With DFT (r2SCAN), we obtain for an extra Rh atom in amorphous HfAl2O5 (charge +1, mean over cells) (remark: not checked against measurements; a learned potential made the glass; may be too low, as a lower state was found; a lower path may be missing) a ΔE‡ for 10 Å migration from the lowest-energy site of 2.68 eV. Calculations on an extra Hf atom in amorphous HfO2 (charge +4, mean over cells) with PBEsol on r2SCAN geometries (remark: not checked against measurements; a learned potential made the glass; a lower path may be missing; the glass settles at the lowest site, which raises the barrier) yield a ΔE‡ for 10 Å migration from the lowest-energy site of 4.63 eV. With PBEsol on r2SCAN geometries, we obtain for an interstitial Rh atom in Si-rich hydrogenated amorphous silicon nitride (a-SiN:H) containing 13 at.% H (defect charge +1, ensemble average over cells) (remark: not checked against measurements; the glass is a bond-switching model; a lower path may be missing; the glass settles at the lowest site, which raises the barrier) a ΔE‡ for 10 Å migration from the lowest-energy site of 2.93 eV. With r2SCAN+rVV10 on r2SCAN geometries, we obtain for an added rhodium atom in densified amorphous SiO₂ (defect charge +1, ensemble average over cells) (remark: not checked against measurements; the glass is a bond-switching model) a ΔE‡ for 10 Å migration from the lowest-energy site of 1.05 eV.